Crystal & Space group & Case & Method & net spin magnetisation per cell [Bohr magnetons] \\
\hline
RbK5P2 & P3m1 & Ge substituting for P (next to 8 K and 3 Rb), 1 in 6 & r2SCAN & 1.04 \\